ScIn2Te3 (P-3m1) by r2SCAN -> magnetic moment 0.00 μ_B/atom
HfOsTe (F-43m) by rev-vdW-DF2 -> magnetic moment 0.00 μ_B/atom
TiOF2 (P4mm) by r²SCAN+rVV10 -> magnetic moment 0.00 μ_B/atom
LaIr2Ge2 (I4/mmm) by r2SCAN -> magnetic moment 0.00 μ_B/atom
Cu3PS4 (I-42m) by r2SCAN -> magnetic moment 0.00 μ_B/atom
CsV3O6(SeO3)(TeO3) (P6_3) by PBEsol -> magnetic moment 0.00 μ_B/atom
Ba3PbS (Pm-3m) by r2SCAN -> magnetic moment 0.00 μ_B/atom
Tl2SBr6 (Fm-3m) by r²SCAN+rVV10 -> magnetic moment 0.00 μ_B/atom
CaMg3Ge4P8 (P-4) by r2SCAN -> magnetic moment 0.00 μ_B/atom
SrMg7P (I4mm) by r2SCAN -> magnetic moment 0.00 μ_B/atom
LaPrCl6 (P-6) by r²SCAN+rVV10 (remark: 4f moments left out) -> magnetic moment 0.00 μ_B/atom
Ba2NdAlO5 (P2_1) by r2SCAN (remark: 4f moments left out) -> magnetic moment 0.00 μ_B/atom
GaAlF6 (C2/m) by r²SCAN+rVV10 -> magnetic moment 0.00 μ_B/atom
PaTcBN (P4/nmm) by r2SCAN (remark: the magnetic order is undecided) -> magnetic moment 0.04 μ_B/atom
Mg2Zn2Mo5N9 (R3m) by r2SCAN -> magnetic moment 0.00 μ_B/atom
Rb5K7Se6 (Amm2) by r²SCAN+rVV10 -> magnetic moment 0.00 μ_B/atom